Computed values

According to r2SCAN+rVV10 with HSE06 band edges, the Se(Ge) defect in γ-Sr2GeSe4 has a double donor level (2+/1+) above Ev of 0.83 eV, a double donor level (2+/1+) below Ec of 1.87 eV, a donor level (1+/0) above Ev of 0.91 eV, a donor level (1+/0) below Ec of 1.80 eV, an acceptor level (0/1−) above Ev of 1.82 eV and an acceptor level (0/1−) below Ec of 0.88 eV.
According to r2SCAN with HSE06 band edges, the In(i) defect in In6TeO12 (space group R-3, no. 148) (remark: further charges may be stable) has a triple donor level (3+/2+) above Ev of 2.75 eV, a triple donor level (3+/2+) below Ec of 0.12 eV, a double donor level (2+/1+) above Ev of 2.81 eV, a double donor level (2+/1+) below Ec of 0.06 eV, a donor level (1+/0) above Ev of 2.86 eV and a donor level (1+/0) below Ec of 0.01 eV.
According to HSE06, N(O)–Zr(La) in A-type lanthanum(III) oxide has a transition level (3+/0) above Ev of 2.07 eV, a transition level (3+/0) below Ec of 3.24 eV, a transition level (0/2−) above Ev of 4.91 eV and a transition level (0/2−) below Ec of 0.39 eV.
At the PBE0 level, F(i)–H(i) in bixbyite indium sesquioxide (space group Ia-3, no. 206) shows a donor level (1+/0) above Ev of 0.66 eV.
According to r2SCAN with HSE06 band edges, the Si(Ga) defect in CuPt-ordered InGaP2 (space group R3m, no. 160) has a donor level (1+/0) above Ev of 1.47 eV and a donor level (1+/0) below Ec of 0.01 eV.
According to HSE06, the N(O) defect in Zr(PO4)F (space group C2/c, no. 15) (Wyckoff position 8f (0.16, 0.01, 0.41)) has a donor level (1+/0) above Ev of 1.85 eV, a donor level (1+/0) below Ec of 4.29 eV, an acceptor level (0/1−) above Ev of 2.82 eV and an acceptor level (0/1−) below Ec of 3.31 eV.
At the r2SCAN level, Ge(C)–Mg(C) in carbon (C) (space group Fd-3m, no. 227) shows a donor level (1+/0) above Ev of 0.20 eV, an acceptor level (0/1−) above Ev of 3.88 eV and a double acceptor level (1−/2−) above Ev of 4.37 eV.
At the r2SCAN+rVV10 with HSE06 band edges level, the Li(Cd) defect in MgCd4Se5 (space group I-4, no. 82) shows an acceptor level (0/1−) above Ev of 0.29 eV and an acceptor level (0/1−) below Ec of 1.65 eV.